Simulation summary

According to r²SCAN, InAs (indium monoarsenide) (F-43m, cubic) (in tension along [210], other stresses relaxed) has a minimum In–As distance at maximum stress among atoms that are neighbors in the unstrained crystal of 2.65 Å and a length of the longest original In–As bond at the stress maximum of 2.88 Å.